Simulation summary

- CuAg2C3N3SeS2 in Cm: PBEsol conduction-band effective mass 0.52 m₀
- rhombohedral Lu₂SiS in R3̄m, rhombohedral: r2SCAN atomic volume 21.5 Å³ per atom
- Zr2ZnAl in P4/mmm: HSE06 (remark: doubtful: it includes the strain energy of another functional's geometry) E_form -0.37 eV atom⁻¹
- tetragonal TiMoAu in P4/nmm, tetragonal: PBEsol DOS near E_F (about ±0.2 eV) 0.520 states/eV per atom, Drude plasma energy ħω_p averaged over directions 4.294 eV, ω_p (basal plane) 4.479 eV, Drude plasma frequency for light polarized along c 3.897 eV, ⟨ρλ⟩ (orientational average) 13.03 10⁻¹⁶ Ω m², basal-plane ρλ 12.27 10⁻¹⁶ Ω m²